First-principles data

Formula & Space group & Method & Remark & Maximum zone-center phonon frequency (no LO-TO splitting) [cm⁻¹] \\
\hline
Sn2GePb5 & Pmm2 & PBE & without LO-TO splitting & 173 \\